Calculated properties

When ordered AgInTe1.5Se0.5 in Pc, no. 7 is calculated with PET-OMAD-S (machine-learned potential), the enthalpy of formation is -0.24 eV/atom.